formula	symmetry	system	theory	remark	result	measured
rhombohedral Lu4Sr3O9	R32, #155	-	PBEsol	-	volume 15.2 Å³/atom	-
Zn5HgS6	P1	-	PET-MAD-S 1.6+D3(BJ) (machine-learned potential)	doubtful: the cell and its end members may not have kept one structure	energy of mixing from HgS and ZnS in the P3221 structure 28.91 meV/atom	-
tetragonal TlFe2S2	I4/mmm, #139	-	LDA	-	density of states within about 0.2 eV of the Fermi level 0.291 states/eV per atom	-
Ba2AuZn3	Fmmm	-	PBEsol+D3(BJ)	-	density of states within about 0.4 eV of the Fermi level 0.723 states/eV per atom	-
orthorhombic AlGa5N6	C222, #21	neutral nitrogen self-interstitial, 24-atom simulation cell, with respect to the elemental phases	LDA	doubtful: it includes the strain energy of another functional's geometry	formation energy 4.61 eV	-
monoclinic strontium dialuminate (SrAl4O7)	C2/c, #15	selenium dopant on an aluminum site (site 1 of 2), 1 of 8 replaced	r2SCAN+D3(BJ)-ATM	-	substitution energy 9.32 eV	-
2H-NbSe2	P63/mmc	Te substituting for Se, 1 in 16	TM	doubtful: the cells may differ in a second way, such as a distortion that only some of them made, so their differences needn't come from the stated change	density of states within about 0.4 eV of the Fermi level 0.697 states/eV per atom	-
monoclinic InPt4Hf	P2_1/m, #11	neutral indium-on-hafnium antisite defect, 24-atom simulation cell	HSE06	-	density of states within about 0.4 eV of the Fermi level 0.301 states/eV per atom	-
monoclinic Co5MoTi6	C2/m, #12	-	r2SCAN	doubtful: the cells may be in different spin or electronic states, so their differences needn't come from the stated change	lattice constant a 4.200 Å; lattice constant b 12.60 Å; lattice constant c 6.026 Å	-
CdHg6SeTe4S2	Cm	-	LDA	doubtful: it includes the strain energy of another functional's geometry	formation energy -0.21 eV/atom	-
L12 SnNi3	-	-	LDA	doubtful: the average over energy may be far from the value at the Fermi level itself, and can even change the other way	density of states within about 0.4 eV of the Fermi level 0.880 states/eV per atom	-
In2Ga4Te3Se3	Cm	sheet, 2 layers	rev-vdW-DF2	-	hole mass (harmonic mean over directions) 0.876 m_e	-
corundum-type gallia	-	iron dopant on a gallium site, 1 of 16 replaced	HSE06	-	calculated widest gap near the Fermi level 4.124 eV; calculated gap between filled and empty levels 4.124 eV; net spin moment of the cell 5 μB; largest spin moment on one atom 4.137 μB	undoped Ga2O3 (α, corundum, R-3c): band gap = 5.1 eV
tetragonal Cu2AgAu	P4/mmm, #123	neutral vacant copper site, 32-atom simulation cell	r2SCAN	-	mean outward shift of the defect site's first shell of neighbours -0.018 Å; largest shift of a host atom 0.099 Å	-
trigonal In2ScN3(11-20) surface	P3m1, #156	3.5 Å thick layer	TASK	-	ionization energy 4.28 eV	-
RhF3	Fd-3m	neutral F vacancy, 32-atom cell	LDA	doubtful: the moment doesn't fit the electron count, so bands are partly filled on this k-mesh	net spin moment of the cell 0.539 μB; largest spin moment on one atom 0.183 μB	-
monoclinic In2Pt2Sr	C2/m, #12	-	BEEF-vdW	doubtful: it includes the strain energy of another functional's geometry	formation energy -0.63 eV/atom	-
orthorhombic ZnTa2Ti2(100) surface	Fmmm, #69	3.5 Å thick layer	HSE06	doubtful	density of states within about 0.2 eV of the Fermi level 0.878 states/eV per atom	-
Zn12Si5GeO24	P1	-	HSE06	-	hole mass (harmonic mean over directions) 3.068 m_e	-
tetragonal SnGa4Sb2Te	I-42m, #121	selenium dopant on a tellurium site, 1 of 4 replaced	r2SCAN	-	lattice constant a 6.145 Å; lattice constant c 12.29 Å; mean distance from the doped site to its 4 nearest neighbours 2.622 Å; change in volume per atom -1.277 %	-
Cs2LiSb	Cmcm	-	HSE06	-	calculated band gap 1.47 eV	-
trigonal Ga2Cu2ScY(11-20) surface	P-3m1, #164	8.5 Å thick layer	r2SCAN	-	work function 4.16 eV	-
monoclinic AlInI4	P2_1/m, #11	neutral vacant iodine site (site 4 of 6), 24-atom simulation cell	optB88-vdW	-	net spin moment of the cell 1 μB; largest spin moment on one atom 0.577 μB	-
monoclinic Al3B2As5	Cm, #8	neutral vacant arsenic site (next to 1 B), 30-atom simulation cell, with respect to the elemental phases	PET-OMat-S (machine-learned potential)	-	formation energy 2.94 eV	-
orthorhombic Ag2ZnMgCs2S4	C222, #21	-	r2SCAN-L	-	mean electron effective mass 0.42 m_e	-
hexagonal ZnKAs	P-6m2, #187	phosphorus dopant on an arsenic site, 1 of 12 replaced	PBEsol	-	substitution energy -0.02 eV	-
epsilon-Al8Fe5	-	nickel dopant on an aluminum site (11-fold site), 1 of 16 replaced	HSE06	-	density of states within about 0.4 eV of the Fermi level 0.266 states/eV per atom; spin polarisation near the Fermi level -15.37 %; net spin moment of the cell 21.28 μB; largest spin moment on one atom 2.866 μB	-
BaMn2PAs	I4mm	Ge substituting for As, 1 in 5	LDA	-	spin polarisation near the Fermi level -24.97 %; net spin moment of the cell 17.48 μB; largest spin moment on one atom 1.888 μB	-
CuAl5	P-3m1	-	rSCAN	-	density of states within about 0.4 eV of the Fermi level 0.373 states/eV per atom	-
monoclinic W2TaS3Se3	Cm, #8	2D form, 3-layer slab	r2SCAN+D3(BJ)	-	cleavage energy 0.53 J/m2	-
rhombohedral AlZn2Ba(11-20) surface	R-3m, #166	8.8 Å thick layer	PBEsol	-	density of states within about 0.2 eV of the Fermi level 0.709 states/eV per atom	-
hexagonal Sn2RhLa6(10-10) surface	P-62m, #189	14.7 Å thick layer	r2SCAN	-	work function 2.47 eV	-